PBEsol run on SiO2, (001) surface slab, thickness ≈ 9 Å finished: ionization potential (IP) = 8.07 eV
PBEsol run on ordered LiCl0.75Br0.25 in C2/m, (010)-oriented surface, 3.6 Å thick film finished: ionization potential (IP) = 6.83 eV
PBE run on hafnium oxide HfO2, (001) surface slab, thickness ≈ 10 Å finished: ionization potential (IP) = 5.84 eV
HSE06@PBE run on cadmium zinc sulfide CdZn2S3 in I-4m2, (100)-oriented surface, 7.9 Å thick film finished: ionization potential (IP) = 6.71 eV